Calculated properties

formula  symmetry  method  remark  result
H₃PO₃  Pna2₁  r2SCAN+rVV10  -  shortest H–O distance 1.01 Å; shortest H–P distance 1.39 Å; shortest P–O distance 1.50 Å
C₃H₁₀I₃NO₃Pb  C2  r2SCAN+rVV10  -  E_hull 78 meV per atom; cohesive energy per atom 3.83 eV/atom; volumetric mass density 3.62 g cm⁻³; ΔHf (incl. SOC) -0.613 eV/atom
VPd₃Cu₂  P4/mmm  r²SCAN  -  shortest Pd–Cu distance 2.59 Å; shortest V–Pd distance 2.69 Å
RbSrRuO₃  C2/m  r2SCAN shifted to the HSE06 gap  -  static refractive index n(0) 2.21; ε∞ 4.87; 589 nm refractive index 2.43; optical birefringence (λ → ∞) 0.413; birefringence at 589 nm 0.519; direct absorption edge (α = 1 μm⁻¹) 2.28 eV
KTl₄F₅  I4/m  r²SCAN  -  average electron effective mass 0.61 m₀
Mn₃PdS₆  R3̄  r²SCAN  metallic, and in good metals electrons carry most of the heat  B/G 2.22; longitudinal speed of sound 4.65 km/s; transverse elastic wave velocity vt 2.47 km/s; Debye sound velocity vD 2.76 km/s; Debye temperature TD 313 K; minimum lattice thermal conductivity 0.78 W m⁻¹ K⁻¹
Ba₂YMnS₅  Cmc2₁  r2SCAN+rVV10  -  yttrium electric field gradient (Vzz) 3.31 ×10²¹ V/m²; ηQ(Y) 0.16; manganese electric field gradient (Vzz) 7.79 ×10²¹ V/m²; ηQ(Mn) 0.37; absolute value of the nuclear quadrupole coupling constant of manganese 62.2 MHz; highest Mn NQR frequency 18.2 MHz
Hf₂Pd₂Cu₂InAl  P4̄m2  r²SCAN  -  mean Bader charge on hafnium atoms 1.63 e; mean Bader charge on palladium atoms -1.57 e; mean Bader charge on copper atoms -0.70 e; mean Bader charge on indium atoms 0.06 e; mean Bader charge on aluminum atoms 1.23 e